{"compound": "ordered In0.5Ga0.5As0.25P0.5Sb0.25", "space_group": "P2", "system": "pressure: 0.5 GPa", "method": "HSE06", "computed smallest direct gap [eV]": 0.639}